Calculated properties

Q: What does r2SCAN meta-GGA give for full-Heusler Pd2HfSn?
A: The net magnetic moment is 0.0 μB per atom.

Task: estimate the DD-r2SCANH with spin-orbit coupling result for PbO (lead monoxide) in C2/c, monoclinic.
Answer: excess of the least direct gap over the band gap by DD-r2SCANH 0.13 eV

Task: estimate the r2SCAN meta-GGA result for TbBiNb2O8 in P2.
Answer: formation energy -2.9 eV per atom

Task: estimate the r2SCAN+rVV10 result for Zr2P3S in P4mm, tetragonal (wavelength: 633, thickness: 10).
Answer: least plasma energy over polarisations 1.11 eV, ratio of the second-greatest to the greatest of the three principal plasma energies 1, reflectance at 633 nm 52 %, plasmonic quality −ε1/ε2 at 633 nm 0.00, lightness L* 78 and redness a* -2